Simulation summary

Within DFT (LDA), InGaAs2 in Cmmm is found to have a mixing enthalpy with respect to P42/mnm InAs and P42/mnm GaAs of 10.47 meV per atom.